Relaxed structures from a DFT study of the gas-phase ligand exchange MoOF4 + Zn(C2H5)2 → MoO(C2H5)F3 + Zn(C2H5)F

They can include metastable forms and fragments. Learned potentials proposed many of the starting structures.

The products' complex (4 C, 4 F, 10 H, 1 Mo, 1 O and 1 Zn atoms, singlet), relaxed in ωB97X-D3(BJ):
21
pbc="F F F"
Mo -1.752 -0.435 -0.837
F -1.098 1.519 -0.244
F -0.336 -0.033 -2.07
F -0.022 -0.725 0.188
F -3.173 0.441 -1.588
O -2.051 -2.015 -1.169
Zn 0.818 1.086 -0.409
C -2.391 -0.574 1.146
H -3.468 -0.519 0.869
H -2.102 0.362 1.641
C -2.066 -1.814 1.953
H -2.407 -2.728 1.444
H -0.98 -1.89 2.109
H -2.55 -1.765 2.942
C 2.644 1.768 -0.443
H 2.964 1.938 0.6
H 2.632 2.762 -0.92
C 3.636 0.841 -1.16
H 3.686 -0.152 -0.684
H 4.659 1.255 -1.156
H 3.356 0.678 -2.213

The reactants' complex (4 C, 4 F, 10 H, 1 Mo, 1 O and 1 Zn atoms, singlet), relaxed in ωB97X-D3(BJ):
21
pbc="F F F"
Mo 0.838 -1.97 0.858
F -0.351 -2.281 2.216
F 1.849 -0.937 -0.315
F 2.154 -1.681 2.105
F -0.612 -1.574 -0.237
O 1.192 -3.481 0.357
Zn 0.112 0.936 -0.259
C 0.026 0.738 1.715
H 0.501 1.693 2.011
H 0.627 0.03 2.313
C -1.432 0.714 2.205
H -2.016 1.542 1.77
H -1.944 -0.22 1.924
H -1.507 0.807 3.302
C 0.035 1.449 -2.137
H 0.856 2.16 -2.339
H -0.896 2.014 -2.318
C 0.124 0.255 -3.101
H 1.061 -0.309 -2.965
H 0.087 0.572 -4.158
H -0.704 -0.457 -2.947

The products' complex (4 C, 4 F, 10 H, 1 Mo, 1 O and 1 Zn atoms, singlet), relaxed in ωB97X-D3(BJ):
21
pbc="F F F"
Mo 1.465 1.911 -0.124
F 2.567 0.386 0.032
F 0.629 0.537 -1.366
F 0.302 0.523 1.148
F 1.741 2.811 1.44
O 2.262 2.802 -1.247
Zn 0.355 -1.031 -0.001
C 0.079 -2.935 -0.291
H -0.796 -3.046 -0.956
H 0.943 -3.301 -0.872
C -0.105 -3.771 0.983
H -0.254 -4.84 0.75
H 0.77 -3.703 1.648
H -0.98 -3.442 1.567
C -0.432 2.74 -0.61
H -0.277 3.724 -0.117
H -0.426 2.906 -1.697
C -1.708 2.061 -0.149
H -2.578 2.672 -0.445
H -1.821 1.079 -0.632
H -1.736 1.919 0.939

The products' complex (4 C, 4 F, 10 H, 1 Mo, 1 O and 1 Zn atoms, singlet), relaxed in ωB97X-V:
21
pbc="F F F"
Mo 0.212 1.455 1.024
F -1.126 0.013 0.137
F 1.317 0.396 -0.302
F 0.633 -0.189 1.899
F -1.286 2.056 1.874
O 1.402 2.449 1.565
Zn 0.228 -1.379 -0.119
C 0.623 -3.242 -0.538
H 0.373 -3.41 -1.601
H 1.717 -3.367 -0.464
C -0.093 -4.277 0.344
H 0.18 -5.309 0.061
H 0.162 -4.156 1.41
H -1.19 -4.199 0.264
C -0.04 2.468 -0.82
H 0.957 2.596 -1.267
H -0.638 1.801 -1.457
C -0.727 3.807 -0.541
H -0.787 4.377 -1.485
H -1.752 3.682 -0.16
H -0.165 4.429 0.175

The products' complex (4 C, 4 F, 10 H, 1 Mo, 1 O and 1 Zn atoms, singlet), relaxed in ωB97X-D3(BJ):
21
pbc="F F F"
Mo 1.686 -1.159 -0.198
F 0.733 -1.577 1.415
F 3.428 -1.228 0.362
F 1.616 0.71 0.859
F -0.196 -0.453 -0.47
O 1.504 -2.539 -1.069
Zn -0.268 0.509 1.384
C -1.76 1.162 2.453
H -1.838 2.253 2.31
H -1.505 1.016 3.517
C -3.097 0.482 2.124
H -3.388 0.636 1.072
H -3.054 -0.607 2.288
H -3.919 0.872 2.749
C 1.875 0.062 -1.881
H 2.943 -0.212 -2.041
H 1.823 1.101 -1.529
C 1.021 -0.21 -3.102
H 1.133 -1.248 -3.45
H 1.305 0.464 -3.926
H -0.039 -0.035 -2.869
